| crystal | symmetry | case | theory | remark | E_f [eV] |
|---|---|---|---|---|---|
| ordered WSe0.25S1.75 | Cm, monoclinic | neutral sulfur-site vacancy (V_S) (site 5 of 7), 24 atoms per supercell, pure elements as reference | PBE+D3(BJ) | - | 3.4 |
| ordered Sn0.75Si0.25 | P-4m2, tetragonal | neutral interstitial lithium atom (Li_i), 32-site supercell, μ_Sn at the Sn-rich limit | PBE+D3(BJ) | doubtful: it includes the strain energy of another functional's geometry | -0.5 |
| ordered Si1.5Ge1.5N4 | Pm, monoclinic | neutral silicon-site vacancy (V_Si) (site 1 of 3), 28 atoms per supercell, pure elements as reference | PBEsol | - | 11.8 |
| BiSb3Se2Te4 | Cm, monoclinic | neutral antimony-on-tellurium antisite defect (Sb_Te) (site 2 of 4), 30 atoms per supercell, pure elements as reference | PBE+D3 | doubtful: it includes the strain energy of another functional's geometry | 0.8 |
| In5P2AsSb2 | P1, triclinic | neutral arsenic self-interstitial (As_i), 30 atoms per supercell, pure elements as reference | PBE+D3 | doubtful: it includes the strain energy of another functional's geometry | 2.3 |
| NaH2As3O9 | P-1 | neutral O vacancy (site 4 of 9), 30-atom cell, from the pure elements | SevenNet-l3i5+D3(BJ) (machine-learned potential) | - | 2.7 |
| Nb2MgBa3O9 | P-3m1, trigonal | neutral oxygen-site vacancy (V_O) (next to 1 Mg and 1 Nb), 30 atoms per supercell, pure elements as reference | r2SCAN | - | 6.7 |
| ordered Cd0.25Hg0.75Te | P-43m, cubic | neutral cadmium-site vacancy (V_Cd), 32 atoms per supercell, pure elements as reference | PBEsol+D3(BJ) | doubtful: it includes the strain energy of another functional's geometry | 2.2 |
| SnGe3Si2N8 | Pm | neutral N vacancy (site 2 of 8), 28-atom cell, from the pure elements | PET-OMat-S (machine-learned potential) | - | 1.7 |
| MoSiC2 | P63mc, hexagonal | neutral carbon-on-silicon antisite defect (C_Si), 32 atoms per supercell, pure elements as reference | LDA | doubtful: it includes the strain energy of another functional's geometry | 3.9 |
| MgCdSSe | R3m, rhombohedral | neutral sulfur-on-selenium antisite defect (S_Se), 28 atoms per supercell, pure elements as reference | PET-OMAD-S (machine-learned potential) | - | -0.3 |
| SiAl2 | P-3m1 | neutral Al-on-Si antisite, 27-atom cell, Al-rich | PBE | - | -0.1 |
| Bi2Mg2Ca | P-3m1, trigonal | neutral bismuth self-interstitial (Bi_i), 30 atoms per supercell, pure elements as reference | SevenNet-l3i5 (machine-learned potential) | - | 1.8 |
| TiTaAl6 | P4/mmm | neutral Ti vacancy, 32-atom cell, from the pure elements | PBEsol | - | 2.7 |
| GaAlAs2 | Cm | neutral Ga vacancy (site 2 of 3), 36-atom cell, from the pure elements | r2SCAN | - | 3.9 |
| TaVO4 | Cmmm, orthorhombic | neutral vanadium-site vacancy (v_V), 24 atoms per supercell, pure elements as reference | PBE | - | 3.0 |
| WMoS4 | P-6m2 | neutral Mo vacancy, 24-atom cell, from the pure elements | PW91 | doubtful: it includes the strain energy of another functional's geometry | 6.6 |
| W3TaSe8 | Pmm2, orthorhombic | neutral selenium-site vacancy (V_Se) (site 3 of 4), 24 atoms per supercell, pure elements as reference | PET-OMAD-S (machine-learned potential) | doubtful: it includes the strain energy of another functional's geometry | 3.3 |
| ordered AlAs0.5Sb0.5 | P-4m2, tetragonal | neutral antimony-on-arsenic antisite defect (Sb_As), 32 atoms per supercell, pure elements as reference | PBE | - | 0.6 |
| Rh2O3(III)-type In2O3 | - | neutral indium-site vacancy (V_In) (site 1 of 2), 40-site supercell, μ_O at the O-rich limit | r2SCAN | - | 4.9 |
| Si2CGe | R3m, rhombohedral | neutral carbon-on-germanium antisite defect (C_Ge), 28-atom supercell, +0.5% in-plane biaxial strain, (0001)-oriented in the ordered crystal's frame, pure-element reservoirs | PBE | - | -0.8 |
| ZrHfGe2O8 | I-4, tetragonal | neutral germanium-site vacancy (V_Ge) (site 1 of 2), 24 atoms per supercell, pure elements as reference | r2SCAN+rVV10 | - | 11.4 |
| TaSiC2 | P63mc | neutral Si-on-C antisite (4-fold site), 32-atom cell, from the pure elements | PBE | doubtful: it includes the strain energy of another functional's geometry | 3.2 |
| InAgLi2 | F-43m, cubic | neutral lithium-site vacancy (V_Li) (next to 4 In and 4 Li), 32 atoms per supercell, pure elements as reference | PET-OMAD-S (machine-learned potential) | - | 0.9 |
| AgAl | Pmmn | neutral H interstitial, under -1.2% of biaxial strain in the (010) plane, 32-atom cell, Ag-rich | RPBE | doubtful: it includes the strain energy of another functional's geometry | 1.0 |
| Ti2ZrPb3O9 | P4mm, tetragonal | neutral oxygen-site vacancy (V_O) (site 6 of 6), 30 atoms per supercell, pure elements as reference | MACE-MPA-0 (machine-learned potential) | - | 5.3 |
| NbSiC2 | P63mc, hexagonal | neutral silicon-site vacancy (V_Si), 32 atoms per supercell, pure elements as reference | PBE | doubtful: it includes the strain energy of another functional's geometry | 4.0 |
| Mo2NbS3Se3 | P3m1, trigonal | neutral sulfur-on-molybdenum antisite defect (S_Mo) (site 1 of 2), 36 atoms per supercell, pure elements as reference | LDA | doubtful: it includes the strain energy of another functional's geometry | 5.2 |
| InSc2N3 | P-3m1, trigonal | neutral indium-on-scandium antisite defect (In_Sc) (site 3 of 3), 48 atoms per supercell, pure elements as reference | PBEsol | - | 4.5 |
| Ba2ZrSnO6 | Fm-3m | neutral Zr vacancy, 40-atom cell, from the pure elements | PBE | - | 15.9 |
| AlPS4 | I-4, tetragonal | neutral aluminum-on-phosphorus antisite defect (Al_P), 30 atoms per supercell, pure elements as reference | PET-OMat-S (machine-learned potential) | - | 0.6 |
| BeZnO2 | I-42d | neutral Zn vacancy, 32-atom cell, from the pure elements | PBE | - | 4.7 |